Formula	Space group	Theory	Remark	Energy of mixing ΔE_mix (reference states: Ti3RhCo8 and Ti3RhIr8, both in space group P2/m) [meV atom⁻¹]
Ti3RhCo2Ir6	P2/m	LDA	doubtful: it includes the strain energy of another functional's geometry	-17.71